{"formula": "Y4ZrRuRhN", "sg": "No. 9", "xc": "DFT (r2SCAN)", "B_0 [GPa]": 96}
{"formula": "MnFeB6", "sg": "Cm", "xc": "DFT (r2SCAN)", "B_0 [GPa]": 259}